Fe1 Mn1 Ni5 Pt1 (space group Imma)
functional: PET-OMat-S (machine-learned potential)
atomic volume: 11.9 Å³/atom

CsCl-type MgAu
functional: GGA-PBEsol
mean density of states in a window of roughly ±0.2 eV centred on EF: 0.271 states/eV per atom
mean magnitude of the group velocity on the Fermi surface: 13.05 10⁵ m/s
G_Hill: 33.20 GPa
VRH Young's modulus: 89.05 GPa
elastic stiffness coefficient c11: 112.0 GPa
elastic stiffness coefficient c12: 84.15 GPa

NaCl-type SmO, P = 3 GPa
functional: SevenNet-l3i5 (machine-learned potential)
remark: without LO-TO splitting
maximum zone-center phonon frequency (no LO-TO splitting): 291 cm⁻¹

Ga1 In1 N2 (space group P3m1), -1% [112̄0] uniaxial strain
functional: MACE-MPA-0 (machine-learned potential)
strain energy per atom: 0.698 meV atom⁻¹
tension-positive uniaxial stress: -1.619 GPa

RbLaS2 (space group R-3m), +2.4% biaxial strain in the (10-10) plane
functional: r²SCAN
static dielectric constant ε0: 12.7

Ag1 Cu1 S4 Sc2 (space group I4̄)
functional: MACE-MPA-0 (machine-learned potential)
formation energy per atom: -1.12 eV per atom

O6 Si1 Sn1 Zn2 (space group R3)
functional: GGA-PBEsol
electron band mass: 0.25 m_0

Hg4 Se3 Te3 Zn2 (space group Pm)
functional: GGA-PBE
formation energy per atom: -0.30 eV per atom